When surface decomposition of Al(C$_2$H$_5$)$_2$F* to Al(C$_2$H$_5$)$_2$* + F* on the Al termination of Al$_3$Ti(110) is calculated with optB88-vdW//rev-vdW-DF2 (remark: this method puts whole depositions too far uphill), the reaction energy for separately adsorbed reactants and products is 0.30 eV.
When gaseous Te(CF3)⁺ (triplet, cation of: (trifluoromethyl)tellurium) is calculated with B2GP-PLYP-D3(BJ)//ωB97X-D3(BJ) (remark: the singlet is spin-contaminated, so the true gap is probably about twice this), the singlet–triplet electronic energy gap (E$_S$ − E$_T$) is 0.40 eV.
We ran r2SCAN with semicore states on a Zn atom (bonded to 3 O at 1.83 to 2.06 Å) in amorphous InGaZnO4 of low density (4.75 g/cm³) (defect-free, quenched sample 6) (remark: such values missed their lab check; a learned potential made the glass; the sign means little, as η is near 1) and found that its ⁶⁷Zn quadrupole coupling constant (C_Q) is -45.0 MHz.
When Er on Zr's site in HfZrO4 in P-1 (an ordered alloy) is calculated with r²SCAN, the number of unpaired electrons outside 4f shells in charge state +1 is 0.0, the number of unpaired electrons outside 4f shells in charge state 0 is 1 and the number of unpaired electrons outside 4f shells in charge state -1 is 0.0.
When one CH4 molecule in amorphous hydrogenated silicon with 10 at.% hydrogen content (simulated as H$_{12}$Si$_{108}$) (bottleneck site of one cell, centred 1.64 Å from the nearest atom of the original gas-free glass, encircled by 9 Si ring atoms, nearest contact hydrogen to hydrogen at 1.96 Å) is calculated with r2SCAN+rVV10 (remark: a learned potential made the glass; bonds of the glass change; a lower path may be missing), the distance covered in the barrier-crossing hop is 6.3 Å, the largest net atomic displacement in the glass network on barrier crossing is 0.6 Å, the ΔE‡ for that one hop from the shallower to the deeper site (coarser settings) is 3.22 eV and the ΔE‡ for that one hop from the deeper to the shallower site (coarser settings) is 5.67 eV.
When a slab model of the tetragonal HfO$_2$ (112) surface (P42/nmc, free-standing, 8 cation layers) (indices based on a 3.6 × 3.6 × 5.2 Å unit cell, Cl substituted for 1 O per 36 Å² on each face, 2 Cl per O removed) is calculated with r2SCAN+rVV10 (remark: not checked against measurements; it may have no barrier to the lower form; only metastable), the surface energy γ (mean of both faces, relative to the crystal and free HCl and H2O at 0 K) is 0.76 J m-2, the relative energy ΔE with the bulk m-phase (P21/c) and isolated HCl and H$_2$O at 0 K as reference states is 344.5 meV per cation, the oxygen-to-chlorine substitution energy of the bare film per O replaced by 2 Cl (reactant HCl, byproduct H$_2$O, negative if favorable) is -3.004 eV, the energy relative to the most stable structure found for this film is 65 meV per cation, the vacuum-level difference ΔE$_{vac}$ between the two sides (absolute value) is 0.00 eV and the IE shift vs. bare film (from bulk E$_v$, avg. of both faces) is 3.29 eV.
We ran transition-state theory on optB88-vdW//r2SCAN+rVV10 on the reaction Zr(NMe2)4 → ZrC8H24N4* (in which the surface's N-Si bond parts; Zr(NMe2)4 = tetrakis(dimethylamido)zirconium) on NH$_2$/NH-terminated amorphous Si$_3$N$_4$ (4.3 NH$_2$/nm², 4.3 NH/nm²) (A = 1.16 nm², P = 10 Pa) (remark: r2SCAN+rVV10 missed its lab check on sticking probabilities; its edge-sharing tetrahedra may be unusually reactive; one patch of a glass that a learned potential made; the slab has a lower form; with estimated vibrations) and found that its log10[k(250 °C)/s⁻¹] for the adsorbed precursor state reacting is -1.8.
When Li4Ba3Sn8 in C2/m (r2SCAN structure, axes b < c < a) is calculated with r2SCAN with spin–orbit coupling + Boltzmann transport with a constant mean free path (remark: the same calculation in r2SCAN missed its lab check; a component's sign depends on the scattering that is assumed; so anisotropic that a polycrystal's value can lie far from the mean), the orientationally averaged weak-field ordinary Hall coefficient at 295 K is -35.6 ×10⁻¹⁰ m³/C.
We ran optB88-vdW//rev-vdW-DF2 on the reaction MoCl5* → MoCl4* + Cl* on Si-terminated tetragonal MoSi2(112) precovered with 7.3 H per nm² (1.24 nm² cell) (remark: the same calculation in rev-vdW-DF2 missed its lab check on clean surfaces' barriers; the layer rearranges into a higher form than its reference, and a lower one may exist; it may split as it lands; the surface itself rearranges) and found that its forward activation barrier from the adsorbed reactant is 0.51 eV.
When the reaction Mo((CH3)3CN)2Cl2* → Mo(CH3C(CH2)(CH3)N)((CH3)3CN)Cl2* + H* on Mo(110) precovered with 6.8 N per nm² (1.75 nm² cell) is calculated with RPBE//rev-vdW-DF2 (remark: the surface itself rearranges; the layer rearranges into a higher form than its reference, and a lower one may exist; it may split as it lands; the reactant is unbound in this method, so this means little), the forward activation barrier from the adsorbed reactant is 1.10 eV.
We ran r²SCAN on a nearest-neighbor $\mathrm{C_{O}}$–$\mathrm{C_{O}}$ pair in alpha-Al$_2$O$_3$ (charge -2, atom: C with 4 Al at 1.89 to 2.05 Å and 1 C at 1.90 Å, part of the defect) and found that its C Bader charge q (ground state) is -2.17 e.
We ran CCSD(T)//ωB97X-D3(BJ) on the gas-phase ion-pair formation e⁻ + SnMeI3 → SnI3⁻ + CH3⁺ + e⁻ (remark: not checked against measurements) and found that its thermodynamic threshold energy at 0 K is 8.54 eV.
We ran PBEsol ΔSCF on r2SCAN+rVV10 geometries on a surface Ir atom (bonded to 9 Ir, and to F of the adsorbate; 1.2 Å below the adsorbate-free surface's top heavy atom; one of 2 alike) beside reacted F2 (split into 2 × F (on Ir)) on 0.25 ML O(fcc)/Ir(111)-(2×2) (adsorbed at an areal density of 0.98/nm²) (remark: its lab check passed, but had no case like this; other products may be lower) and found that its Ir 4f7/2 BE (vs. E$_F$, one-point calibration to experiment) is 60.85 eV and its ΔBE(Ir 4f7/2) vs. the substrate peak is 0.04 eV.
We ran PBE0-D3(BJ)//ωB97X-D3(BJ) on gaseous SnMe3(OSiMe3) (name: trimethyl(trimethylsiloxo)tin) (remark: not checked against measurements) and found that its first vertical ionization energy is 8.89 eV and its IE_ad is 8.45 eV.
We ran ωB97M-V/SMD//B3LYP-D4 on the aqueous cleavage of the Al-N bond of Al(OH)2(H2O)-NHAl(OH)2(H2O) (a cluster model of AlN) by NH2OH (by its O) (3 added explicit waters, c(etchant) = 1 mol/L, via initial addition of the new group to the metal) (remark: this method missed its lab check; the change with temperature is unreliable; the metal has fewer neighbors than in many solids, so may react far more easily than its film; the metal may hold too few waters; ωB97M-V's barriers on metals are below measured ones; forms with a further bridge, which can be much lower, were left out) and found that its ΔG‡ at 80 °C (maximum rise in G from the reactants or any prior minimum) is 56.4 kJ mol⁻¹ and its log10 of the Eyring rate constant per bond (s⁻¹) at 80 °C and 1 M etchant is 4.5.
We ran r²SCAN on TaN in P-6m2 (WC-type structure, in uniaxial strain normal to (0001), lateral lattice held) (remark: not checked against measurements; in r2SCAN an instability sets in before the peak) and found that its ideal strength with lateral strains fixed at zero (first peak in true stress) is 116.8 GPa, its engineering tensile strain at peak stress is 33 % and its ideal-strength-to-longitudinal-modulus ratio (σ$_{ideal}$/M) is 0.135.